DFT results

formula  space group  case  theory  remark  result
Li$_{2}$O$_{3}$W  C2/c  on the lattice of Li2CrO3  GGA-PBE  -  DOS within ~0.4 eV of E$_{F}$ 0.242 states/eV per atom
ordered Sn$_{0.125}$Si$_{0.875}$  P2$_{1}$/m  +0.8% uniaxial strain along [001]  DFT-LDA  -  DOS within ~0.4 eV of E$_{F}$ 0.128 states/eV per atom; energy relative to the unstrained structure 0.542 meV/atom; axial stress under uniaxial loading (tensile positive) 1.024 GPa
CoFeO$_{5}$Ti  Cm  -  GGA-PBEsol  -  DOS within ~0.4 eV of E$_{F}$ 0.493 states/eV per atom; largest local magnetic moment (spin contribution) 0.880 μ_B
FeO$_{2}$Zn  C2/m  -  GGA-PBE  not the ground state; doubtful  DOS within ~0.4 eV of E$_{F}$ 0.539 states/eV per atom
Ru3RhAl4  P4/mmm  P4/mmm order with 33% unlike pairs  LDA (VWN)  doubtful  DOS within ~0.4 eV of E$_{F}$ 0.610 states/eV per atom
CoIr  R$\bar{3}$m  +2.4% uniaxial strain along [0001], other dimensions held  GGA-PBE  -  DOS within ~0.4 eV of E$_{F}$ 1.291 states/eV per atom; largest local magnetic moment (spin contribution) 1.562 μ_B
ordered W$_{0.375}$Mo$_{0.625}$N  P3m1  at 6 GPa  LDA (VWN)  -  DOS within ~0.4 eV of E$_{F}$ 0.382 states/eV per atom
NbSn$_{2}$Te$_{8}$V  P2/m  -  DFT-LDA  -  DOS within ~0.4 eV of E$_{F}$ 0.727 states/eV per atom; spin polarisation of the electronic states near the Fermi level 17.70 %; largest local magnetic moment (spin contribution) 1.435 μ_B
LaLi$_{3}$Mn$_{2}$  P6/mmm  +1.2% uniaxial strain along [1-100]  GGA-PBEsol  -  DOS within ~0.4 eV of E$_{F}$ 0.802 states/eV per atom; largest local magnetic moment (spin contribution) 3.361 μ_B; energy relative to the unstrained structure 0.429 meV/atom; axial stress under uniaxial loading (tensile positive) 0.533 GPa
GeNbO$_{8}$Zr$_{2}$  Pmm2  -  GGA-PBEsol  -  DOS within ~0.4 eV of E$_{F}$ 0.202 states/eV per atom
Bi$_{7}$Pt$_{4}$Sb  R3  -  WC  -  DOS within ~0.4 eV of E$_{F}$ 0.365 states/eV per atom
ScBAs2  Amm2  -  GGA-PBE  -  DOS within ~0.4 eV of E$_{F}$ 0.251 states/eV per atom